At the PBEsol ΔSCF on r2SCAN+rVV10 geometries level, a surface Mo atom (bonded to H, 2 O and 10 Mo; 1.1 Å below the adsorbate-free surface's top heavy atom) beside reacted SiH2(NEt2)2 (split into C8H21N2Si (on O) and H (on Mo)) on Mo(110)-(2×1) with 0.5 ML of O in threefold hollow sites (θ = 0.55 nm⁻²) (remark: its lab check passed, but had no case like this; other products may be lower) shows a BE(Mo 3d5/2) relative to the Fermi edge with single-line experimental calibration of 228.12 eV and a XPS chemical shift of Mo 3d5/2 from the substrate component of 0.23 eV.